First-principles data

orthorhombic Cd1 Hg6 S6 Se1 (Imm2)
functional: CAM-B3LYP
calculated band gap: 2.77 eV

Sn2GeSi (P-3m1), (10-10) surface, 11.0 Å film, hydrogen-capped
functional: DFT-r2SCAN
calculated band gap: 0.00 eV

Sc4TiSb5 (I4/mmm), (001) surface, 14.4 Å film
functional: DFT-HSE06
calculated band gap: 0.00 eV

Cd4SnSe5 (I4/mmm), (100) surface, 4.0 Å film
functional: EV93
calculated band gap: 1.45 eV

hexagonal C2 Hf4 In1 Zn1 (P-6m2)
functional: DFT-HSE06
calculated band gap: 0.00 eV

cubic O3 Pb1 Si1 (Pm-3m)
functional: DFT-r2SCAN
calculated band gap: 2.17 eV

Y5PdTe4 (I4/m), (100) surface, 9.5 Å film
functional: DFT-r2SCAN
calculated band gap: 0.00 eV

hexagonal Au2 In3 (P6_3/mmc)
functional: DFT-HSE06
calculated band gap: 0.00 eV